Q: What does r2SCAN give for the (110) surface of BiO<sub>2</sub> (bismuth tetroxide) [C2/c] (remark: may be polar)?
A: The surface energy is 1.06 J/m².

Q: What does r2SCAN+D4 give for the (100) surface of Sb<sub>3</sub>AsTe<sub>6</sub> [Cm]?
A: The surface energy is 0.14 J/m².

Task: estimate the r2SCAN+rVV10 result for the (112) surface of CuGeAsTe [I2<sub>1</sub>2<sub>1</sub>2<sub>1</sub>].
Answer: surface energy 0.64 J/m²

Q: What does r2SCAN give for the (102) surface of Mn5B3 [I4/mcm]?
A: The surface energy is 2.36 J/m².